DFT results

| compound | symmetry | theory | remark | calculated density [g/cc] | lab value |
|---|---|---|---|---|---|
| Y3MgZn2 | P4/mmm | r²SCAN | - | 4.80 | - |
| Fe2TiIn | P4/mmm | r²SCAN | - | 7.48 | - |
| CaLa4Ru | P21/m | r²SCAN | - | 5.40 | - |
| SrNiSnAs | Cmcm | r²SCAN | - | 6.43 | - |
| ZnAlF5 | C2/c | r²SCAN | - | 3.90 | - |
| Sr2CaAg | Cmcm | r²SCAN | - | 3.36 | - |
| MnNi3Ga2 | P-3m1 | r²SCAN | elastically unstable | 8.55 | - |
| Zn7Ga | I4/mmm | r²SCAN | elastically unstable | 7.45 | - |
| PZT 80/20 (Pb5Zr4TiO15) | P1 | r²SCAN | - | 7.93 | - |
| Sm2Bi2Ti3O12 | I4/mmm | r²SCAN | - | 7.45 | - |
| Ba4SrAg | P21/m | r²SCAN | elastically unstable | 3.74 | - |
| Sr2ZnRuO6 | P21/c | r²SCAN | - | 5.94 | - |
| Y3Ge2 | P4/mbm | r²SCAN | - | 5.59 | - |
| Sr2TiMoO6 | C2/m | r2SCAN+U | - | 5.55 | - |
| ZnGa2 | I4/mmm | r²SCAN | - | 6.85 | - |
| Sc6TaO12 | R-3 | r²SCAN | - | 4.91 | - |
| Nb7Co6 μ phase | - | r²SCAN | - | 8.92 | - |
| La3MnCo8 | R3m | r²SCAN | - | 8.22 | - |
| La3PdAu3 | Imm2 | r²SCAN | - | 10.1 | - |
| Sr6Mg7H26 | C2/m | r²SCAN | - | 2.60 | - |
| Cu2RuO5 | P4mm | r2SCAN+rVV10 | - | 3.64 | - |
| SrAl2O(BO3)2 | R32 | r²SCAN | - | 2.73 | - |
| bcc Nd | Im-3m | r²SCAN | elastically unstable | 6.68 | density 6.8 g/cm³ (β, cubic, β phase) |
| Ce2ZrSe5 | Pnma | r²SCAN | - | 6.40 | - |